DFT results

the gas-phase dissociative electron attachment e⁻ + GeH3(OMe) → GeH3 + OCH3⁻ by B2GP-PLYP-D3(BJ)//ωB97X-D3(BJ) (remark: not checked against measurements) → 0 K thermochemical threshold energy 2.25 eV
gaseous OBr2⁻, doublet, anion of: oxygen dibromide by ωB97X-D3(BJ) → O partial atomic charge (Hirshfeld) -0.32 e, lowest Br Hirshfeld atomic charge -0.53 e, Hirshfeld charge of the most positive bromine atom -0.16 e, Hirshfeld Nα − Nβ for the O atom 0.48, least positive Hirshfeld spin population of any bromine atom 0.05, highest Br Hirshfeld spin population 0.47
OH-terminated α-quartz SiO2(0001) (9.7 geminal silanols/nm²), etch step (*O)2Si(OH)2 + HF(g) → (*O)SiF(OH)2 + *OH (HF breaking the Si-O back bond, with a neighbouring group of the surface as the proton's relay), 1.44 nm² cell by HSE06-D3(BJ)//r²SCAN+rVV10 (remark: not checked against measurements) → binding energy of the reactant on the surface before reaction (negative if bound) -0.55 eV, reaction energy relative to the separated reactants 0.58 eV, E_rxn at the lowest-energy site found, separated reactants → product -0.12 eV
Cu (No. 225), ledge along [010] on the (100)-oriented surface, unreconstructed, one layer high, from the vicinal (401) surface with terraces 7.1 Å wide by LDA on rescaled PBEsol geometries (remark: the same calculation in r2SCAN+rVV10 missed its lab check) → step energy per repeat unit along the edge 333 meV, step formation energy β per unit length 94.5 meV/Å
interstitial C at the asymmetric 53° grain boundary (12 -10 -2 3)/(-4 -6 10 13) in hcp Ru, site ranked 37 of 123 from the most stable by a learned potential, 0.77 solute atoms per nm² by DFT (PBEsol) (remark: not checked against measurements) → solute segregation energy with respect to the most stable solute site in bulk Ru (negative for attraction) -0.68 eV
Ag (No. 225), V_Ag at the (111) ISF by r²SCAN (VASP) (remark: not checked against measurements) → E_seg at the site nearest the fault plane, negative for binding -0.004 eV
L12 InPt3, r2SCAN structure by r²SCAN + Boltzmann transport with a constant relaxation time (remark: this method missed its lab check on Hall coefficients for a constant mean free path) → 295 K ordinary Hall coeff. (low field, − for electrons, + for holes) 2.63 ×10⁻¹⁰ m³/C
the gas-phase dissociative electron attachment e⁻ + TeCl(NHMe) → Te(NHMe)⁻ + Cl by B2GP-PLYP-D3(BJ)//ωB97X-D3(BJ) (remark: not checked against measurements) → 0 K thermochemical threshold energy 1.20 eV
amorphous InGaZnO4, O atom (bonded to 1 In, 1 Ga and 1 Zn; 3.51 Å from the defect) at an O vacancy (charge 0; the missing O was bonded to 3 In and 1 Zn; nearest metals In at 1.5 Å, In at 2.0 Å, In at 2.4 Å, Zn at 2.5 Å and Zn at 3.1 Å) by r2SCAN meta-GGA (remark: not checked against measurements; a learned potential made the glass; with the core hole its sign may differ) → initial-state O 1s core-level binding energy shift relative to the O average in the defect-free film -0.52 eV, change in the atom's initial-state O 1s binding energy on introducing the defect -0.13 eV
monoclinic HfO2 (No. 14), H–La defect pair (H(i)–La(Hf)), charge -1, spin 1/2, about C1 symmetry, nucleus: Hf with 7 O at 2.03 to 2.26 Å and 1 H at 2.37 Å, with the most spin by DD-PBE0 on HSE06 geometries (remark: this charge is never the stable one) → spin density integrated over the atom's Voronoi cell 0.312 electrons
dissociative electron attachment to gas-phase SnH2(THF) yielding H⁻ and SnH(THF), thf: tetrahydrofuran by r²SCAN-D4//ωB97X-D3(BJ) (remark: not checked against measurements) → 0 K thermochemical threshold energy 2.02 eV
gas-phase dissociative electron attachment e⁻ + SnCl2(SMe2) → SnCl2⁻ + Me2S by r²SCAN-D4//ωB97X-D3(BJ) (remark: not checked against measurements) → 0 K thermochemical threshold energy -0.75 eV
gas-phase DEA pathway of SiH3(OCH2CF3) with SiH3⁻ as the ionic fragment and OCH2CF3 as the neutral fragment by B2GP-PLYP-D3(BJ)//ωB97X-D3(BJ) (remark: not checked against measurements) → 0 K thermochemical threshold energy 3.52 eV
Ge, lattice vacancy, at the measured lattice, charge -1, spin 1/2, about Cs symmetry, nucleus: Ge with 4 Ge at 2.45 to 2.47 Å, 4.21 Å from the atom with the most spin by DD-PBE0 on HSE06 geometries (remark: probably depends on the cell's size; sensitive to the k-mesh; rough, as it's sensitive to the k-mesh; the isotropic part lacks core polarization) → ⁷³Ge isotropic HF parameter a -7.01 MHz, ⁷³Ge dipolar hyperfine constant T (A∥ = a_iso + 2T) -1.79 MHz
amorphous In-Ga-Zn oxide (In:Ga:Zn = 2:1:3), Zn atom (neighbours O at 1.89, 1.96 and 1.99 Å; nearest metal In at 2.78 Å; 1.56 Å from the defect) at an O vacancy (charge +1; the missing O was bonded to 1 In and 2 Zn; nearest metals Zn at 1.6 Å, In at 2.0 Å, Zn at 2.5 Å, Zn at 3.3 Å and Zn at 3.4 Å) by LAK on r²SCAN geometries (remark: a learned potential made the glass; the structure isn't a minimum in HSE06; it may ionize in a larger cell; this form is never the stable one in HSE06) → s-like net spin within the atom's PAW radius 0.014 electrons, p-electron spin moment of the atom within its PAW sphere 0.024 electrons, d-orbital spin population in the atom's PAW sphere 0.018 electrons
Al2Pt (No. 225), C bound to the Pt vacancy by PBEsol on rescaled r²SCAN geometries (remark: not checked against measurements; a lower, broken-up form of the interstitial isn't counted) → base-10 logarithm of the number of vacancies per host atom needed to bind half of the carbon atoms at 100 °C -37.8, base-10 logarithm of the number of vacancies per host atom needed to bind half of the carbon atoms at 400 °C -21.4, base-10 logarithm of the number of vacancies per host atom needed to bind half of the carbon atoms at 800 °C -13.8